First-principles data

## H<sub>5</sub>NI<sub>2</sub> (Imm2, orthorhombic)
vdW-DF3-opt1 results
ΔE<sub>f</sub>: -0.47 eV per atom

## K<sub>3</sub>Ag<sub>3</sub>Sb<sub>2</sub> (R-3m, rhombohedral)
OFR2 results
ΔE<sub>f</sub>: -0.36 eV per atom

## GaAu<sub>2</sub>Cu<sub>9</sub> (P-3m1, trigonal)
r2SCAN meta-GGA results
ΔE<sub>f</sub>: -0.05 eV per atom

## Ca2Br7Cl (P1)
r2SCAN meta-GGA results
ΔE<sub>f</sub>: -1.50 eV per atom

## Mg2HgI4 (R-3m)
r2SCAN+rVV10 results
ΔE<sub>f</sub>: -1.23 eV per atom

## MoFe2Al (Fm-3m)
DFT (PBEsol) results
remark: not the ground state
ΔE<sub>f</sub>: -0.21 eV per atom

## TiIrGe (P6<sub>3</sub>/mmc, hexagonal)
r2SCAN meta-GGA results
ΔE<sub>f</sub>: -0.72 eV per atom

## Ta<sub>2</sub>WNb<sub>3</sub> (Amm2, orthorhombic)
r2SCAN meta-GGA results
ΔE<sub>f</sub>: -0.01 eV per atom